Simulation summary

DFT-r2SCAN gives YW4B (space group P21/m) an enthalpy of formation of -0.13 eV/atom.

r2SCAN+rVV10 gives HfCr$_2$ (space group Fd-3m, No. 227) an enthalpy of formation of 0.08 eV/atom.

r2SCAN+rVV10 predicts that Ag2S2O5 (space group P1) has an enthalpy of formation of -0.97 eV/atom.

r2SCAN+rVV10 gives Ga$_3$SbAs$_2$ (space group Imm2, No. 44) an enthalpy of formation of -0.34 eV/atom.